Calculated properties

[r2SCAN] calcite (CaCO3): magnetic moment = 0.00 μB per atom
[r2SCAN+rVV10] Ba1 Pb1 Ra1 Sr1 Te4 (Pmma): magnetic moment = 0.00 μB per atom